ordered Cd0.5Hg0.5S0.5Se0.5 [Pmm2, No. 25], +1.2% biaxial strain in the (001) plane by Stillinger-Weber (force field) -> elastic strain energy 2.032 meV per atom, avg. in-plane stress (+ = tension) 1.018 GPa
14H-SiC [P3m1], +3% biaxial strain in the (0001) plane, other dimensions held by DFT-PBE (remark: doubtful) -> elastic strain energy 30.86 meV per atom
W4SiGe5 [Imm2] by DFT-PBE -> formation energy from the elements 0.8 eV/atom
ordered Sc0.5Ga0.5N [R-3m, No. 166] by DFT-r2SCAN -> static εr 44